| Crystal | System | Functional | Shortest adsorbate–surface H–Zr distance [Å] | Largest change in Ru–C bond distance upon adsorption [Å] |
|---|---|---|---|---|
| RuCp2 adsorbed on hydroxylated monoclinic ZrO2(-111), with 4.5 bridging OH per nm² | coverage 0.75 per nm², intact | r2SCAN+rVV10 | 2.58 | 0.019 |